Calculations on the reaction SiF4* → SiF3* + F* on Si-terminated IrSi(011) (axes b < a < c) precovered with 5.1 Cl per nm² (slab area 1.57 × 10⁻¹⁴ cm² per cell) with RPBE//rev-vdW-DF2 (remark: the layer rearranges into a higher form than its reference, and a lower one may exist) yield an activation energy of the reverse reaction from the separately adsorbed products of 1.22 eV, an Ea,app (from the gas-phase reactant) of 2.48 eV and a ΔETS relative to the clean surface (gas-phase reference for both) of 1.47 eV. Calculations on the surface reaction CH3CCHC(CH2)O* → CH2CCHC(CH2)O* + H* over η2-CuAl(001) (Al/Cu termination, b < c < a setting) with harmonic transition-state theory on RPBE//rev-vdW-DF2 yield a log10 of the rate constant of the forward reaction in s⁻¹ at 200 °C of -3.4, a log10 of the rate constant of the forward reaction in s⁻¹ at 300 °C of -0.7, a log10 of the rate constant of the forward reaction in s⁻¹ at 400 °C of 1.2 and a log10 of the reverse rate constant in s⁻¹ at 300 °C, per site at unit coverages of 4.7. Calculations on the reaction Cu(P(CH3)3)(acac)* → Cu(CH3C(O)CHC(CH2)O)(P(CH3)3)* + H* on Al-terminated θ-CuAl2(001) precovered with 15.9 Al per nm² (1.83 nm² cell, acac: acetylacetonate) with rev-vdW-DF2 (remark: this method missed its lab check on clean surfaces' barriers; the surface itself rearranges; the clean surface was searched harder than the layer; it binds differently on the clean surface) yield a ΔETS relative to the clean surface (gas-phase reference for both) of 0.35 eV. With hybrid DFT (HSE06), we obtain for a pair made of a S atom occupying a N lattice site and a B atom occupying an Al lattice site (S_N–B_Al) in wurtzite aluminum nitride (charge 0, spin 1/2, about Cs symmetry, nucleus: N with 1 B at 1.60 Å and 3 Al at 1.90 to 1.93 Å, 1.6 Å from the atom with the most spin, mean of 2 alike) (remark: this charge is never the stable one) an isotropic hyperfine parameter A_iso of ¹⁴N of 15.6 MHz, an axial part b of the ¹⁴N hyperfine interaction (A∥ = a_iso + 2b) of 1.64 MHz, an e²Qq/h (¹⁴N) of 1.58 MHz, an EFG asymmetry parameter η of 0.18, a Voronoi spin population of the atom of 0.042 electrons and a s-orbital spin population in the atom's PAW sphere of 0.005 electrons. Calculations on a pair made of a Hf atom occupying a Si lattice site and a C atom occupying a Si lattice site (Hf_Si–C_Si) in α-quartz silica (charge +1, spin 1/2, about C1 symmetry, nucleus: O with 2 Si at 1.60 to 1.62 Å, 2.52 Å from the atom with the most spin) with r2SCAN on HSE06 geometries (remark: in a test radical the isotropic part was over 25% off the all-electron value) yield an isotropic ¹⁷O HFCC of -6.14 MHz and an electron–nuclear dipolar coupling constant T for ¹⁷O (A∥ = A_iso + 2T) of -14.9 MHz. With HSE06//r2SCAN+rVV10, we obtain for the reaction 1/2 Cl2(g) → Cl(surface) on Cl/β-Si3N4(0001) (reconstructed, no other adsorbates, Cl coverage 9.3 nm⁻²) (periodic surface cell, 1.50 nm² in area) (remark: not checked against measurements; a rebuilt layer, which a real surface needn't reach; its edge-sharing tetrahedra may be unusually reactive) an integral reaction energy at this coverage, averaged from zero coverage of -1.53 eV and a coverage-averaged reaction energy, 5.3 nm⁻² → this coverage of -0.72 eV. Calculations on an O atom (bonded to 1 Ga and 3 Zn; 3.46 Å from the defect) at an O vacancy (charge 0; the missing O was bonded to 2 Ga and 2 Zn; nearest metals Ga at 1.3 Å, Zn at 1.8 Å, Zn at 2.0 Å, Ga at 2.4 Å and Ga at 3.2 Å) in amorphous InGaZnO_x (In/Ga/Zn molar ratio 1/2/1) with DFT (r2SCAN) (remark: such values missed their lab check; a learned potential made the glass; includes a lasting rearrangement of the glass) yield a nuclear quadrupole coupling constant C_Q of ¹⁷O of 2.52 MHz and an EFG asymmetry parameter η of 0.71. Calculations on the reaction NiCp(NO)* → Ni(NO)* + (Cp)* on Al/Ni-terminated NiAl(110) precovered with 4.3 C2H5 per nm² (slab area 0.94 × 10⁻¹⁴ cm² per cell) with harmonic transition-state theory on optB88-vdW//rev-vdW-DF2 (remark: the same calculation in rev-vdW-DF2 missed its lab check on clean surfaces' barriers; the layer rearranges into a higher form than its reference, and a lower one may exist; a lower path may have been missed; only an estimate, as no saddle converged; may be too fast, as any rise to the separated fragments isn't counted) yield a log10 of the rate constant of the forward reaction in s⁻¹ at 200 °C of -8.0, a log10 of the rate constant of the forward reaction in s⁻¹ at 300 °C of -4.1, a log10 of the rate constant of the forward reaction in s⁻¹ at 400 °C of -1.3 and a log10 of the unblocked reaction probability per gas-surface encounter at 300 °C (no blocking by the layer) of -8.2. Calculations on the reaction EtCpH* → (EtCp)* + H* on Si-terminated NiSi2(111) precovered with 13.0 Si per nm² (1.15 nm² cell, EtCpH: 1-ethylcyclopentadiene) with harmonic transition-state theory on optB88-vdW//rev-vdW-DF2 (remark: the same calculation in rev-vdW-DF2 missed its lab check on clean surfaces' barriers; the barrier may be too high, as the path starts above the reactants' lowest state; the surface itself rearranges) yield a log10 of the fraction of gas-phase collisions with the surface that lead to reaction at 300 °C of -0.5. With HSE06-D3(BJ)//r2SCAN+rVV10, we obtain for the reaction Ga* + NH3(g) → Ga(NH3)* at the added Ga atom (originally bonded to 6 F) on GaF3(01-12) with a single GaF3 unit added (periodic surface cell, 2.01 nm² in area) (remark: not checked against measurements) a reaction energy for uptake of the ligand of -1.86 eV. With RPBE//rev-vdW-DF2, we obtain for the reaction Sc(acac)3* + H* → Sc(acac)2* + Hacac* on Sc/Si-terminated ScSi(010) (axes c < a < b) (Hacac: acetylacetone (enol), acac: acetylacetonate) (remark: this method puts whole depositions too far uphill) a reaction energy relative to isolated adsorbed species, without coadsorbate interactions of 0.09 eV. With DD-RSH-CAM, we obtain for a Rh atom occupying a Ce lattice site (Rh_Ce) in ceria (CeO2) (remark: less sure for a partly filled d or f shell; r2SCAN misplaces the host's 4f levels) a (4+/-) transition level above the valence band of 2.06 eV, a (4+/-) transition level below the conduction band of 3.08 eV, a (-/2-) double acceptor level above the valence band of 2.61 eV, a (-/2-) double acceptor level below the conduction band of 2.53 eV, a (2-/3-) triple acceptor level above the valence band of 3.51 eV and a (2-/3-) triple acceptor level below the conduction band of 1.63 eV. Calculations on a Si atom (bonded to 1 O at 1.68 Å, 1 Ge at 2.40 Å and 1 Si at 2.41 Å; 1.4 Å from the defect's centre; 0.6 Å into the Si0.5Ge0.5 from the interface) at an O vacancy (charge 0; 0.2 Å into the Si0.5Ge0.5 from the interface) in a stack of SiO2 on Si0.5Ge0.5(001) strained to Si with HSE06 ΔSCF (remark: atoms' shifts narrowly missed their lab check; one small model of the interface; the alloy is an ordered stand-in; the frozen core made Si's shifts 12% too large in test molecules) yield a Si 2p XPS chemical shift relative to the average binding energy inside defect-free Si0.5Ge0.5 of 1.39 eV. With DD-RSH-CAM, we obtain for an interstitial H atom (H_i) in tetragonal ordered Ga0.5Al0.5Sb (P-4m2) (chemically ordered alloy) a closest hydrogen–antimony distance, charge state +1 of 1.74 angstrom and a closest hydrogen–aluminum distance, charge state -1 of 1.82 angstrom. Calculations on vacancy-mediated Ta diffusion in orthorhombic titanium monosilicide (Pnma) (substituting for Ti, with an Ti vacancy partner, cell setting b < c < a) with optB86b-vdW on r2SCAN geometries (remark: not checked against measurements; activation energies built on it missed their lab check) yield a migration energy along [010] of 3.88 eV, an upper bound on the migration barrier for three-dimensional diffusion of 4.35 eV and a highest transition-state energy among the impurity hops, referenced to the ground-state impurity–vacancy complex of 3.88 eV. With HSE06 ΔSCF on r2SCAN+rVV10 geometries, we obtain for a C atom (in C2H3O2; bonded to 2 O and C) of reacted acetic acid (split into C2H3O2 (on Ta) and H (on O)) on amorphous Ta2O5 with 4.7 OH per nm² (coverage 0.79 per nm²) (remark: not checked against measurements; one small patch, and a learned potential made the glass; the surface is metastable, as it has a lower form; other products may be lower) a C 1s binding energy minus that of C bonded to 2 O and C in gaseous AcOH of -1.96 eV.